crystal	theory	remark	vacuum work function of the separated metal slab [eV]	unrelaxed work of adhesion [J/m2]
HfIr on an a-HfO$_{2}$ substrate	r2SCAN meta-GGA	a learned potential made the glass	3.65	3.87
GaV on an a-Al$_{2}$O$_{3}$ substrate	r2SCAN meta-GGA	a learned potential made the glass	4.42	0.689
Al3Cd on amorphous ZrO2	r2SCAN meta-GGA	a learned potential made the glass	4.13	1.88
Cu on an a-HfSiO$_{4}$ substrate	r2SCAN meta-GGA	a learned potential made the glass	4.28	0.787
AgHf on amorphous ZrO2	r2SCAN meta-GGA	a learned potential made the glass	3.68	2.64
V3Sc on amorphous Al2O3	r2SCAN meta-GGA	a learned potential made the glass	3.11	3.67
Pt on amorphous ZrO2	r2SCAN meta-GGA	a learned potential made the glass	5.36	1.41
Ta$_{3}$Bi on an a-HfO$_{2}$ substrate	r2SCAN meta-GGA	a learned potential made the glass	4.03	1.02
Sb on an a-ZrO$_{2}$ substrate	r2SCAN meta-GGA	a learned potential made the glass	4.34	0.275
InPt on an a-ZrO$_{2}$ substrate	r2SCAN meta-GGA	a learned potential made the glass	4.20	0.841
AuNi on amorphous Al2O3	r2SCAN meta-GGA	a learned potential made the glass	4.93	0.864
CaNi on an a-HfO$_{2}$ substrate	r2SCAN meta-GGA	a learned potential made the glass	2.75	2.52
Au$_{3}$Sn on an a-Al$_{2}$O$_{3}$ substrate	r2SCAN meta-GGA	a learned potential made the glass	4.58	0.625
GaPb on an a-Al$_{2}$O$_{3}$ substrate	r2SCAN meta-GGA	a learned potential made the glass	3.96	0.399
SbTa on an a-HfO$_{2}$ substrate	r2SCAN meta-GGA	a learned potential made the glass	4.52	0.394
Zn$_{3}$Ta on an a-ZrO$_{2}$ substrate	r2SCAN meta-GGA	a learned potential made the glass	4.08	1.20
BiPt on amorphous HfO2	r2SCAN meta-GGA	a learned potential made the glass	3.92	0.228
Ta3Sc on amorphous ZrO2	r2SCAN meta-GGA	a learned potential made the glass	3.33	4.28
HfRh on an a-Al$_{2}$O$_{3}$ substrate	r2SCAN meta-GGA	a learned potential made the glass	3.63	2.98
Nb3Os on amorphous ZrO2	r2SCAN meta-GGA	a learned potential made the glass	3.84	3.42
NiV on an a-Al$_{2}$O$_{3}$ substrate	r2SCAN meta-GGA	a learned potential made the glass	4.17	2.14
Al3Sb on amorphous HfO2	r2SCAN meta-GGA	a learned potential made the glass	4.26	1.96
MoRu on an a-ZrO$_{2}$ substrate	r2SCAN meta-GGA	a learned potential made the glass	4.25	2.79
CaHf on an a-Al$_{2}$O$_{3}$ substrate	r2SCAN meta-GGA	a learned potential made the glass	2.77	2.60